Simulation summary

| formula | case | theory | remark | result |
|---|---|---|---|---|
| P on Si's site with added H near the interface of SiO2 on the polar faces of 4H-SiC | 5.8 Å into the 4H-SiC from interface 1, the Si face, (0001), of 4H-SiC against SiO2 | DFT-r2SCAN | one site in one model; a metastable level in HSE06; the passivant doesn't stay bonded at the defect; the same calculation in HSE06 missed its lab check | thermodynamic transition level ε(+2/+1) relative to the 4H-SiC valence band maximum 1.58 eV; thermodynamic transition level ε(+1/0) relative to the 4H-SiC valence band maximum 0.42 eV |
| an O vacancy with added 2 H near the interface of Al2O3 on 4H-SiC(0001) | 0.8 Å into the amorphous Al2O3 from interface 1, the Si face, (0001), of 4H-SiC against Al2O3 | DFT-r2SCAN | one site in one model; one charge is only metastable; the passivant doesn't stay bonded at the defect; the same calculation in HSE06 missed its lab check | thermodynamic transition level ε(+4/+2) relative to the 4H-SiC valence band maximum -0.54 eV; thermodynamic transition level ε(+3/+2) relative to the 4H-SiC valence band maximum -1.35 eV |